r2SCAN predicts that Y3Ir2PtIn2Sn (space group Amm2) has a color coordinate L* of 74, a CIELAB a* (+ red, − green) of 0.00, a CIELAB b* of -4 and a C*ab of 4.
r2SCAN gives CaPt2Al3 (space group P6/mmm, No. 191) a color coordinate L* of 86, a CIELAB a* (+ red, − green) of 2, a CIELAB b* of 14 and a C*ab of 15.
r2SCAN gives ZrCoGe3 (space group Cmmm, No. 65) a color coordinate L* of 77, a CIELAB a* (+ red, − green) of 0.00, a CIELAB b* of 1 and a C*ab of 1.
r2SCAN predicts that ScPdZnGa (space group F-43m, No. 216) has a color coordinate L* of 80, a CIELAB a* (+ red, − green) of 1, a CIELAB b* of 19 and a C*ab of 19.
r2SCAN gives BaCaAg2Zn2 (space group P-3m1, No. 164) a color coordinate L* of 86, a CIELAB a* (+ red, − green) of -2, a CIELAB b* of -1 and a C*ab of 2.
r2SCAN gives ZnAlB (space group P3m1, No. 156) a color coordinate L* of 89, a CIELAB a* (+ red, − green) of 1, a CIELAB b* of -1 and a C*ab of 2.
r2SCAN gives CaAu5 (space group F-43m, No. 216) a color coordinate L* of 79, a CIELAB a* (+ red, − green) of 5, a CIELAB b* of -1 and a C*ab of 6.
r2SCAN gives ZrPd3Au2 (space group Cmmm, No. 65) a color coordinate L* of 78, a CIELAB a* (+ red, − green) of 0.00, a CIELAB b* of -1 and a C*ab of 1.
r2SCAN predicts that Y3Rh2Zn9 (space group Immm, No. 71) has a color coordinate L* of 83, a CIELAB a* (+ red, − green) of 2, a CIELAB b* of 11 and a C*ab of 11.
r2SCAN predicts that Sc2Cu2Si3 (space group Cmcm, No. 63) has a color coordinate L* of 77, a CIELAB a* (+ red, − green) of 1, a CIELAB b* of 1 and a C*ab of 2.
r2SCAN gives ScHfRuGa (space group P4mm) a color coordinate L* of 78, a CIELAB a* (+ red, − green) of 1, a CIELAB b* of 1 and a C*ab of 2.
r2SCAN gives PaAs2 (space group P4/nmm) a color coordinate L* of 80, a CIELAB a* (+ red, − green) of -5, a CIELAB b* of 4 and a C*ab of 6.
r2SCAN gives Y2B3C2 (space group Cmmm, No. 65) a color coordinate L* of 63, a CIELAB a* (+ red, − green) of 6, a CIELAB b* of 4 and a C*ab of 7.
r2SCAN predicts that Sc2B3C (space group Pmm2, No. 25) has a color coordinate L* of 68, a CIELAB a* (+ red, − green) of -1, a CIELAB b* of -2 and a C*ab of 2.
r2SCAN gives Pd5SiBi (space group P4/mmm) a color coordinate L* of 81, a CIELAB a* (+ red, − green) of 2, a CIELAB b* of 3 and a C*ab of 3.
r2SCAN gives Sc2GaSi (space group P2_1/m, No. 11) a color coordinate L* of 73, a CIELAB a* (+ red, − green) of -4, a CIELAB b* of 1 and a C*ab of 4.